Relaxed structures from a DFT study of the reaction O-In(acac)2* + H2O → O-In(OH)(acac)* + Hacac (co-reactant's ligand exchange; following O-H* + In(acac)3 → O-In(acac)2* + Hacac; the grafted In is bonded to one O and one OH of the surface) on hydroxylated rutile SnO2(110), with 4.7 terminal OH and 4.7 bridging OH per nm²

They can include metastable forms and reference structures, such as a clean host or a free molecule. Learned potentials proposed many of the starting structures, and made any amorphous part.

A slab (C5H31InO111Sn48), relaxed in r2SCAN+rVV10 with the first 90 atoms held:
196
Lattice="11.7086 0 0 4.0184 10.9974 0 0 0 32.5" pbc="T T F"
H 0.828 0.143 6.003
H 3.453 1.976 6.006
H 6.062 3.806 6
H 8.692 5.643 6.003
H 11.317 7.475 6.007
H 13.927 9.304 6.001
O 2.922 1.295 6.444
O 5.537 3.125 6.444
O 8.164 4.962 6.444
O 10.786 6.794 6.445
O 13.402 8.622 6.445
O 4.319 10.459 6.444
H 6.565 1.755 6.693
H 9.187 3.588 6.692
H 11.807 5.422 6.694
H 2.718 7.256 6.695
H 5.341 9.089 6.694
H 7.963 10.921 6.693
O 7.095 1.01 7.107
O 9.716 2.843 7.107
O 12.337 4.676 7.109
O 3.249 6.51 7.108
O 5.871 8.343 7.108
O 8.492 10.176 7.108
O 9.669 0.12 8.24
O 12.29 1.953 8.241
O 3.202 3.786 8.242
O 5.824 5.618 8.24
O 8.445 7.452 8.241
O 11.066 9.284 8.242
Sn 2.659 1.777 8.392
Sn 5.279 3.61 8.392
Sn 7.901 5.443 8.391
Sn 10.522 7.275 8.392
Sn 13.143 9.109 8.392
Sn 4.056 10.942 8.392
Sn 8.5 1.793 8.464
Sn 11.122 3.626 8.466
Sn 2.034 5.459 8.466
Sn 4.655 7.292 8.465
Sn 7.277 9.125 8.466
Sn 9.898 10.958 8.466
O 4.719 1.633 8.638
O 7.339 3.466 8.635
O 9.961 5.299 8.638
O 12.582 7.132 8.638
O 3.494 8.965 8.635
O 6.116 10.798 8.637
O 7.262 0.776 9.745
O 9.883 2.609 9.745
O 12.504 4.442 9.746
O 3.417 6.274 9.746
O 6.038 8.107 9.745
O 8.659 9.94 9.746
O 11.658 0.071 10.449
O 5.192 3.738 10.449
O 7.813 5.57 10.449
O 2.571 1.904 10.45
O 10.434 7.403 10.45
O 13.056 9.236 10.45
Sn 1.314 0.911 11.747
O 5.114 1.058 11.712
Sn 3.936 2.744 11.747
O 7.735 2.891 11.712
Sn 6.556 4.577 11.747
O 10.356 4.724 11.713
Sn 9.178 6.41 11.747
O 12.977 6.557 11.713
Sn 11.799 8.243 11.747
O 3.89 8.39 11.713
Sn 14.42 10.076 11.748
O 6.511 10.223 11.714
Sn 7.173 0.904 11.802
Sn 9.794 2.737 11.802
Sn 12.415 4.57 11.802
Sn 3.328 6.403 11.802
Sn 5.949 8.236 11.802
Sn 8.57 10.069 11.802
O 9.226 0.759 11.857
O 11.847 2.592 11.857
O 2.76 4.425 11.858
O 5.381 6.258 11.858
O 8.002 8.091 11.858
O 10.623 9.924 11.857
O 2.657 1.782 13.054
O 5.278 3.615 13.054
O 7.899 5.448 13.054
O 10.52 7.28 13.054
O 13.141 9.114 13.054
O 4.054 10.947 13.054
O 7.121 0.976 13.845
O 9.745 2.811 13.844
O 12.376 4.632 13.848
O 3.286 6.458 13.85
O 5.908 8.293 13.846
O 8.523 10.138 13.846
O 9.643 0.165 15.042
O 11.035 9.329 15.047
Sn 11.693 0.011 15.102
Sn 2.605 1.843 15.101
O 12.262 1.993 15.058
Sn 5.231 3.681 15.097
Sn 11.091 3.68 15.146
O 3.174 3.825 15.069
Sn 7.857 5.516 15.099
O 5.801 5.664 15.059
Sn 4.62 7.34 15.148
Sn 10.481 7.352 15.115
O 8.424 7.498 15.067
Sn 7.243 9.175 15.142
Sn 13.095 9.179 15.099
Sn 5.843 0.01 15.155
O 4.664 1.696 15.185
Sn 8.469 1.844 15.15
O 7.29 3.532 15.185
O 9.914 5.368 15.19
Sn 13.712 5.511 15.161
O 12.535 7.19 15.17
O 3.449 9.021 15.166
O 6.063 10.854 15.179
O 7.202 0.858 16.44
O 9.83 2.704 16.442
O 12.44 4.537 16.452
O 3.362 6.373 16.467
O 5.97 8.205 16.452
O 8.577 10.027 16.455
O 5.148 3.8 17.149
O 13.043 9.261 17.13
O 11.624 0.076 17.155
O 2.521 1.91 17.161
O 7.787 5.641 17.157
O 10.439 7.469 17.186
O 5.066 1.114 18.263
O 7.684 2.953 18.261
O 10.318 4.784 18.308
Sn 1.249 0.939 18.449
Sn 3.902 2.77 18.416
Sn 6.539 4.61 18.42
Sn 9.171 6.462 18.434
O 12.965 6.609 18.361
O 3.865 8.419 18.447
O 6.45 10.247 18.413
Sn 7.132 0.964 18.495
Sn 9.748 2.807 18.5
Sn 12.377 4.635 18.508
Sn 3.301 6.436 18.533
Sn 5.916 8.278 18.493
Sn 11.819 8.316 18.505
Sn 8.532 10.132 18.513
Sn 14.355 10.119 18.465
O 9.19 0.832 18.579
O 11.823 2.638 18.64
O 2.734 4.424 18.585
O 5.392 6.285 18.637
O 10.581 9.966 18.616
O 7.984 8.122 18.665
O 2.686 1.73 19.803
O 5.307 3.565 19.784
O 7.934 5.412 19.797
O 10.55 7.24 19.826
O 13.114 9.201 19.767
O 4.028 10.97 19.768
H 3.236 0.987 20.186
H 5.839 2.819 20.187
H 8.456 4.665 20.208
H 11.073 6.509 20.248
O 6.887 1.447 20.453
O 9.447 3.217 20.469
O 12.181 5.043 20.487
O 8.371 10.657 20.466
O 3.266 6.394 20.568
O 5.762 8.429 20.603
H 8.829 2.548 20.807
H 2.545 5.799 20.831
H 6.367 0.747 20.874
H 11.669 4.34 20.909
H 5.566 7.535 20.92
H 7.891 10.015 21.006
H 13.855 8.877 21.052
H 3.08 7.652 21.313
In 4.466 9.928 21.491
O 14.581 8.581 21.722
H 4.258 1.228 22.348
O 6.191 10.627 22.461
O 11.089 0.283 22.736
H 10.201 2.884 22.682
C 2.286 0.801 22.995
C 11.573 1.372 23.188
C 3.693 1.216 23.283
C 1.235 1.655 23.314
C 10.571 2.404 23.595
H 1.499 2.617 23.73
H 3.748 2.191 23.761
H 4.164 0.463 23.92
H 9.72 1.921 24.074
H 10.997 3.166 24.245

A slab (C5H31InO111Sn48), relaxed in r2SCAN+rVV10 with the first 90 atoms held:
196
Lattice="11.7086 0 0 4.0184 10.9974 0 0 0 32.5" pbc="T T F"
H 0.828 0.143 6.003
H 3.453 1.976 6.006
H 6.062 3.806 6
H 8.692 5.643 6.003
H 11.317 7.475 6.007
H 13.927 9.304 6.001
O 2.922 1.295 6.444
O 5.537 3.125 6.444
O 8.164 4.962 6.444
O 10.786 6.794 6.445
O 13.402 8.622 6.445
O 4.319 10.459 6.444
H 6.565 1.755 6.693
H 9.187 3.588 6.692
H 11.807 5.422 6.694
H 2.718 7.256 6.695
H 5.341 9.089 6.694
H 7.963 10.921 6.693
O 7.095 1.01 7.107
O 9.716 2.843 7.107
O 12.337 4.676 7.109
O 3.249 6.51 7.108
O 5.871 8.343 7.108
O 8.492 10.176 7.108
O 9.669 0.12 8.24
O 12.29 1.953 8.241
O 3.202 3.786 8.242
O 5.824 5.618 8.24
O 8.445 7.452 8.241
O 11.066 9.284 8.242
Sn 2.659 1.777 8.392
Sn 5.279 3.61 8.392
Sn 7.901 5.443 8.391
Sn 10.522 7.275 8.392
Sn 13.143 9.109 8.392
Sn 4.056 10.942 8.392
Sn 8.5 1.793 8.464
Sn 11.122 3.626 8.466
Sn 2.034 5.459 8.466
Sn 4.655 7.292 8.465
Sn 7.277 9.125 8.466
Sn 9.898 10.958 8.466
O 4.719 1.633 8.638
O 7.339 3.466 8.635
O 9.961 5.299 8.638
O 12.582 7.132 8.638
O 3.494 8.965 8.635
O 6.116 10.798 8.637
O 7.262 0.776 9.745
O 9.883 2.609 9.745
O 12.504 4.442 9.746
O 3.417 6.274 9.746
O 6.038 8.107 9.745
O 8.659 9.94 9.746
O 11.658 0.071 10.449
O 5.192 3.738 10.449
O 7.813 5.57 10.449
O 2.571 1.904 10.45
O 10.434 7.403 10.45
O 13.056 9.236 10.45
Sn 1.314 0.911 11.747
O 5.114 1.058 11.712
Sn 3.936 2.744 11.747
O 7.735 2.891 11.712
Sn 6.556 4.577 11.747
O 10.356 4.724 11.713
Sn 9.178 6.41 11.747
O 12.977 6.557 11.713
Sn 11.799 8.243 11.747
O 3.89 8.39 11.713
Sn 14.42 10.076 11.748
O 6.511 10.223 11.714
Sn 7.173 0.904 11.802
Sn 9.794 2.737 11.802
Sn 12.415 4.57 11.802
Sn 3.328 6.403 11.802
Sn 5.949 8.236 11.802
Sn 8.57 10.069 11.802
O 9.226 0.759 11.857
O 11.847 2.592 11.857
O 2.76 4.425 11.858
O 5.381 6.258 11.858
O 8.002 8.091 11.858
O 10.623 9.924 11.857
O 2.657 1.782 13.054
O 5.278 3.615 13.054
O 7.899 5.448 13.054
O 10.52 7.28 13.054
O 13.141 9.114 13.054
O 4.054 10.947 13.054
O 7.124 0.974 13.845
O 9.749 2.808 13.847
O 3.282 6.462 13.849
O 5.905 8.297 13.847
O 8.524 10.135 13.846
O 12.372 4.636 13.85
O 12.264 1.997 15.05
Sn 11.697 0.014 15.095
O 9.643 0.163 15.051
Sn 2.606 1.844 15.1
Sn 5.23 3.683 15.095
O 3.173 3.825 15.064
Sn 7.858 5.515 15.098
O 5.802 5.664 15.057
Sn 4.621 7.341 15.149
Sn 10.477 7.349 15.11
O 8.421 7.497 15.058
Sn 7.242 9.174 15.148
Sn 13.093 9.182 15.104
O 11.037 9.326 15.054
Sn 5.843 0.01 15.151
O 4.665 1.696 15.184
Sn 8.47 1.847 15.155
O 7.288 3.531 15.181
Sn 11.092 3.68 15.159
O 9.915 5.366 15.182
Sn 13.709 5.509 15.162
O 12.534 7.195 15.183
O 3.443 9.023 15.178
O 6.066 10.856 15.169
O 7.204 0.848 16.437
O 9.829 2.704 16.452
O 12.438 4.546 16.466
O 3.366 6.362 16.457
O 5.966 8.211 16.456
O 8.585 10.023 16.455
O 11.64 0.097 17.137
O 5.144 3.798 17.147
O 2.519 1.915 17.158
O 7.796 5.637 17.152
O 10.418 7.457 17.178
O 13.031 9.277 17.158
O 7.674 2.946 18.231
O 5.067 1.109 18.257
O 10.319 4.787 18.326
O 12.983 6.638 18.341
Sn 3.902 2.765 18.406
Sn 6.543 4.61 18.408
O 3.84 8.422 18.414
Sn 14.385 10.141 18.435
O 6.455 10.257 18.391
Sn 1.255 0.95 18.46
Sn 7.13 0.966 18.489
Sn 9.746 2.808 18.517
Sn 12.37 4.641 18.536
Sn 3.307 6.435 18.514
Sn 9.158 6.456 18.453
Sn 5.904 8.295 18.508
Sn 11.792 8.295 18.475
Sn 8.531 10.127 18.513
O 9.189 0.821 18.579
O 11.821 2.645 18.638
O 2.733 4.422 18.596
O 5.397 6.287 18.602
O 10.592 9.958 18.625
O 7.979 8.123 18.668
O 4.033 10.963 19.744
O 2.697 1.737 19.802
O 5.29 3.588 19.788
O 7.924 5.394 19.794
O 10.56 7.238 19.818
O 13.105 9.221 19.773
H 3.241 0.994 20.194
H 5.82 2.843 20.198
H 8.445 4.632 20.202
H 11.083 6.485 20.231
O 6.868 1.452 20.442
O 9.358 3.219 20.454
O 12.102 5.093 20.485
O 8.362 10.651 20.464
O 3.309 6.378 20.552
O 5.698 8.444 20.583
H 13.585 8.956 20.676
H 8.757 2.538 20.796
H 3.684 5.528 20.814
H 12.937 5.455 20.82
H 5.333 7.582 20.842
H 6.349 0.752 20.864
H 7.869 10.013 21
H 3.048 7.808 21.536
In 4.402 9.976 21.545
O 14.515 8.727 21.774
H 10.696 3.302 22.378
H 4.414 0.943 22.505
O 6.181 10.569 22.485
O 11.154 0.581 22.593
C 2.375 0.724 23.036
C 11.746 1.611 23.049
C 1.424 1.703 23.284
C 10.881 2.793 23.331
C 3.803 0.966 23.41
H 9.917 2.461 23.714
H 1.781 2.628 23.713
H 3.941 1.913 23.924
H 4.153 0.148 24.043
H 11.349 3.494 24.02

A slab (C5H31InO111Sn48), relaxed in r2SCAN+rVV10 with the first 90 atoms held:
196
Lattice="11.7086 0 0 4.0184 10.9974 0 0 0 32.5" pbc="T T F"
H 0.828 0.143 6.003
H 3.453 1.976 6.006
H 6.062 3.806 6
H 8.692 5.643 6.003
H 11.317 7.475 6.007
H 13.927 9.304 6.001
O 2.922 1.295 6.444
O 5.537 3.125 6.444
O 8.164 4.962 6.444
O 10.786 6.794 6.445
O 13.402 8.622 6.445
O 4.319 10.459 6.444
H 6.565 1.755 6.693
H 9.187 3.588 6.692
H 11.807 5.422 6.694
H 2.718 7.256 6.695
H 5.341 9.089 6.694
H 7.963 10.921 6.693
O 7.095 1.01 7.107
O 9.716 2.843 7.107
O 12.337 4.676 7.109
O 3.249 6.51 7.108
O 5.871 8.343 7.108
O 8.492 10.176 7.108
O 9.669 0.12 8.24
O 12.29 1.953 8.241
O 3.202 3.786 8.242
O 5.824 5.618 8.24
O 8.445 7.452 8.241
O 11.066 9.284 8.242
Sn 2.659 1.777 8.392
Sn 5.279 3.61 8.392
Sn 7.901 5.443 8.391
Sn 10.522 7.275 8.392
Sn 13.143 9.109 8.392
Sn 4.056 10.942 8.392
Sn 8.5 1.793 8.464
Sn 11.122 3.626 8.466
Sn 2.034 5.459 8.466
Sn 4.655 7.292 8.465
Sn 7.277 9.125 8.466
Sn 9.898 10.958 8.466
O 4.719 1.633 8.638
O 7.339 3.466 8.635
O 9.961 5.299 8.638
O 12.582 7.132 8.638
O 3.494 8.965 8.635
O 6.116 10.798 8.637
O 7.262 0.776 9.745
O 9.883 2.609 9.745
O 12.504 4.442 9.746
O 3.417 6.274 9.746
O 6.038 8.107 9.745
O 8.659 9.94 9.746
O 11.658 0.071 10.449
O 5.192 3.738 10.449
O 7.813 5.57 10.449
O 2.571 1.904 10.45
O 10.434 7.403 10.45
O 13.056 9.236 10.45
Sn 1.314 0.911 11.747
O 5.114 1.058 11.712
Sn 3.936 2.744 11.747
O 7.735 2.891 11.712
Sn 6.556 4.577 11.747
O 10.356 4.724 11.713
Sn 9.178 6.41 11.747
O 12.977 6.557 11.713
Sn 11.799 8.243 11.747
O 3.89 8.39 11.713
Sn 14.42 10.076 11.748
O 6.511 10.223 11.714
Sn 7.173 0.904 11.802
Sn 9.794 2.737 11.802
Sn 12.415 4.57 11.802
Sn 3.328 6.403 11.802
Sn 5.949 8.236 11.802
Sn 8.57 10.069 11.802
O 9.226 0.759 11.857
O 11.847 2.592 11.857
O 2.76 4.425 11.858
O 5.381 6.258 11.858
O 8.002 8.091 11.858
O 10.623 9.924 11.857
O 2.657 1.782 13.054
O 5.278 3.615 13.054
O 7.899 5.448 13.054
O 10.52 7.28 13.054
O 13.141 9.114 13.054
O 4.054 10.947 13.054
O 7.124 0.966 13.848
O 9.745 2.806 13.846
O 12.366 4.641 13.847
O 3.282 6.468 13.846
O 5.908 8.297 13.847
O 8.532 10.131 13.849
O 12.265 1.997 15.048
Sn 11.7 0.017 15.096
O 9.643 0.165 15.05
Sn 2.61 1.847 15.105
Sn 8.464 1.844 15.149
Sn 5.226 3.679 15.109
O 3.176 3.828 15.055
Sn 7.85 5.512 15.098
O 5.794 5.66 15.062
Sn 4.623 7.344 15.148
Sn 10.475 7.346 15.097
O 8.419 7.493 15.057
Sn 7.248 9.176 15.148
Sn 13.101 9.183 15.101
O 11.044 9.328 15.067
Sn 5.845 0.009 15.163
O 4.668 1.693 15.181
O 7.283 3.529 15.184
Sn 11.088 3.676 15.154
O 9.908 5.361 15.184
Sn 13.711 5.511 15.153
O 12.534 7.198 15.185
O 3.449 9.027 15.17
O 6.069 10.857 15.178
O 9.817 2.691 16.446
O 12.45 4.527 16.446
O 7.193 0.874 16.454
O 3.364 6.367 16.451
O 5.977 8.208 16.453
O 8.585 10.03 16.465
O 11.645 0.109 17.141
O 10.399 7.455 17.149
O 2.541 1.931 17.158
O 5.138 3.767 17.175
O 7.761 5.619 17.153
O 13.063 9.29 17.159
O 5.043 1.09 18.347
O 7.684 2.944 18.299
O 10.307 4.786 18.271
O 12.934 6.615 18.272
O 3.871 8.446 18.332
Sn 6.518 4.607 18.435
Sn 9.152 6.439 18.419
Sn 11.79 8.286 18.409
Sn 1.269 0.963 18.452
Sn 7.125 0.967 18.512
Sn 3.88 2.769 18.48
Sn 9.746 2.803 18.506
Sn 12.373 4.632 18.504
Sn 3.285 6.47 18.507
Sn 5.918 8.289 18.499
Sn 8.549 10.109 18.532
Sn 14.416 10.139 18.457
O 6.492 10.265 18.457
O 9.192 0.799 18.648
O 11.801 2.649 18.593
O 2.741 4.476 18.63
O 7.983 8.098 18.621
O 10.638 9.951 18.564
O 5.361 6.284 18.657
O 2.567 1.858 19.775
O 5.307 3.568 19.817
O 7.927 5.404 19.794
O 10.546 7.263 19.79
O 13.177 9.073 19.805
O 4.059 10.951 19.757
H 5.831 2.823 20.228
H 8.454 4.662 20.21
H 11.075 6.52 20.204
H 13.693 8.321 20.213
O 6.844 1.36 20.478
O 9.529 3.298 20.462
O 12.119 5.122 20.456
O 3.006 6.893 20.475
O 5.74 8.464 20.548
O 8.668 10.234 20.558
H 2.614 1.276 20.704
H 6.214 0.692 20.802
H 2.401 6.227 20.838
H 9.09 2.586 20.945
H 11.579 4.441 20.885
H 5.281 7.691 20.912
H 8.938 9.37 20.892
In 4.878 10.193 21.544
H 7.328 10.843 21.459
O 2.517 0.376 21.717
H 8.273 0.633 22.203
O 10.96 0.206 22.501
O 4.447 8.646 22.923
C 13.966 10.627 23.023
C 8.738 0.492 23.186
H 3.391 6.285 23.166
C 3.278 8.388 23.388
C 13.919 9.284 23.428
H 9.04 1.477 23.545
H 12.988 8.927 23.844
H 8 0.058 23.858
C 3.12 7.006 23.94
H 13.818 6.809 24.291
H 3.824 6.869 24.764

A slab (C5H31InO111Sn48), relaxed in r2SCAN+rVV10 with the first 90 atoms held:
196
Lattice="11.7086 0 0 4.0184 10.9974 0 0 0 32.5" pbc="T T F"
H 0.828 0.143 6.003
H 3.453 1.976 6.006
H 6.062 3.806 6
H 8.692 5.643 6.003
H 11.317 7.475 6.007
H 13.927 9.304 6.001
O 2.922 1.295 6.444
O 5.537 3.125 6.444
O 8.164 4.962 6.444
O 10.786 6.794 6.445
O 13.402 8.622 6.445
O 4.319 10.459 6.444
H 6.565 1.755 6.693
H 9.187 3.588 6.692
H 11.807 5.422 6.694
H 2.718 7.256 6.695
H 5.341 9.089 6.694
H 7.963 10.921 6.693
O 7.095 1.01 7.107
O 9.716 2.843 7.107
O 12.337 4.676 7.109
O 3.249 6.51 7.108
O 5.871 8.343 7.108
O 8.492 10.176 7.108
O 9.669 0.12 8.24
O 12.29 1.953 8.241
O 3.202 3.786 8.242
O 5.824 5.618 8.24
O 8.445 7.452 8.241
O 11.066 9.284 8.242
Sn 2.659 1.777 8.392
Sn 5.279 3.61 8.392
Sn 7.901 5.443 8.391
Sn 10.522 7.275 8.392
Sn 13.143 9.109 8.392
Sn 4.056 10.942 8.392
Sn 8.5 1.793 8.464
Sn 11.122 3.626 8.466
Sn 2.034 5.459 8.466
Sn 4.655 7.292 8.465
Sn 7.277 9.125 8.466
Sn 9.898 10.958 8.466
O 4.719 1.633 8.638
O 7.339 3.466 8.635
O 9.961 5.299 8.638
O 12.582 7.132 8.638
O 3.494 8.965 8.635
O 6.116 10.798 8.637
O 7.262 0.776 9.745
O 9.883 2.609 9.745
O 12.504 4.442 9.746
O 3.417 6.274 9.746
O 6.038 8.107 9.745
O 8.659 9.94 9.746
O 11.658 0.071 10.449
O 5.192 3.738 10.449
O 7.813 5.57 10.449
O 2.571 1.904 10.45
O 10.434 7.403 10.45
O 13.056 9.236 10.45
Sn 1.314 0.911 11.747
O 5.114 1.058 11.712
Sn 3.936 2.744 11.747
O 7.735 2.891 11.712
Sn 6.556 4.577 11.747
O 10.356 4.724 11.713
Sn 9.178 6.41 11.747
O 12.977 6.557 11.713
Sn 11.799 8.243 11.747
O 3.89 8.39 11.713
Sn 14.42 10.076 11.748
O 6.511 10.223 11.714
Sn 7.173 0.904 11.802
Sn 9.794 2.737 11.802
Sn 12.415 4.57 11.802
Sn 3.328 6.403 11.802
Sn 5.949 8.236 11.802
Sn 8.57 10.069 11.802
O 9.226 0.759 11.857
O 11.847 2.592 11.857
O 2.76 4.425 11.858
O 5.381 6.258 11.858
O 8.002 8.091 11.858
O 10.623 9.924 11.857
O 2.657 1.782 13.054
O 5.278 3.615 13.054
O 7.899 5.448 13.054
O 10.52 7.28 13.054
O 13.141 9.114 13.054
O 4.054 10.947 13.054
O 7.133 0.956 13.848
O 9.749 2.803 13.844
O 12.371 4.638 13.849
O 3.283 6.466 13.847
O 5.911 8.285 13.845
O 8.539 10.123 13.848
Sn 11.707 0.017 15.104
O 9.651 0.161 15.077
Sn 2.612 1.842 15.103
Sn 8.466 1.842 15.148
O 12.264 1.997 15.053
Sn 5.225 3.67 15.109
O 3.175 3.827 15.056
Sn 7.854 5.507 15.092
O 5.794 5.656 15.077
Sn 4.622 7.34 15.148
Sn 10.479 7.343 15.098
O 8.422 7.492 15.067
Sn 7.249 9.175 15.138
Sn 13.104 9.179 15.105
O 11.045 9.324 15.078
Sn 5.845 0.006 15.164
O 4.671 1.686 15.161
O 7.283 3.524 15.178
Sn 11.093 3.679 15.157
O 9.913 5.361 15.17
Sn 13.712 5.508 15.156
O 12.536 7.196 15.183
O 3.453 9.028 15.176
O 6.07 10.851 15.152
O 9.818 2.701 16.436
O 5.966 8.231 16.445
O 7.193 0.866 16.45
O 12.444 4.55 16.462
O 3.343 6.391 16.456
O 8.568 10.037 16.468
O 2.553 1.89 17.139
O 7.792 5.597 17.138
O 11.695 0.094 17.168
O 5.131 3.723 17.17
O 10.425 7.433 17.156
O 13.078 9.258 17.167
O 7.684 2.929 18.275
O 10.317 4.783 18.271
O 5.062 1.073 18.38
Sn 6.525 4.582 18.397
Sn 9.159 6.427 18.417
O 12.967 6.626 18.403
Sn 11.793 8.278 18.425
O 3.869 8.442 18.414
Sn 14.429 10.153 18.443
Sn 7.141 0.947 18.509
Sn 1.294 0.978 18.501
Sn 3.865 2.741 18.491
Sn 9.746 2.808 18.491
Sn 12.383 4.625 18.532
O 5.394 6.262 18.501
Sn 3.308 6.452 18.517
Sn 5.936 8.247 18.483
Sn 8.545 10.105 18.536
O 6.479 10.227 18.542
O 9.213 0.814 18.579
O 11.794 2.644 18.595
O 2.739 4.468 18.611
O 7.994 8.086 18.614
O 10.623 9.935 18.557
O 2.591 1.85 19.772
O 5.308 3.586 19.81
O 7.921 5.391 19.776
O 10.546 7.253 19.806
O 13.093 9.242 19.751
O 4.042 10.968 19.826
H 5.834 2.856 20.23
H 8.445 4.647 20.192
H 11.067 6.493 20.207
O 6.942 1.38 20.476
O 9.482 3.258 20.456
O 12.038 5.057 20.482
O 3.451 6.615 20.53
O 5.68 8.194 20.565
H 13.497 9.015 20.617
O 8.65 10.153 20.584
H 5 7.48 20.694
H 11.436 4.385 20.836
H 6.379 0.7 20.875
H 8.922 2.579 20.86
H 3.347 5.737 20.916
H 8.93 9.278 20.879
H 2.561 0.983 20.959
In 4.871 9.927 21.431
H 7.381 10.699 21.361
O 2.531 0.206 21.645
H 13.012 7.01 21.906
O 14.594 9.227 21.945
H 12.205 8.469 22.493
C 12.965 7.723 22.737
C 14.299 8.382 22.872
O 5.281 9.464 23.459
H 12.676 7.187 23.638
C 3.417 8.066 23.948
C 4.683 8.611 24.195
H 3.04 7.348 24.662
H 6.304 7.59 25.094
C 5.445 8.185 25.413
H 5.838 9.067 25.918
H 4.841 7.597 26.099
